Simulation summary

Task: estimate the r2SCAN+rVV10 result for rhombohedral TlBr (space group #160).
Answer: formation energy per atom -0.84 eV atom⁻¹
As measured, TlBr (Pm-3m) has a formation enthalpy of -0.8975 eV/atom (298.15 K).

Q: What does r2SCAN+rVV10 give for rhombohedral TlF3 (space group #167)?
A: The formation energy per atom is -2.00 eV atom⁻¹.
Measurements on TlF3 (Pnma) find a formation enthalpy of -573.2 kJ/mol (298 K).

Task: estimate the r²SCAN result for hexagonal Tl2Ni3S2 (space group #186).
Answer: formation energy per atom -0.25 eV atom⁻¹

Q: What does r2SCAN+U give for monoclinic MnCo2NaO6 (space group #8)?
A: The formation energy per atom is -1.48 eV atom⁻¹.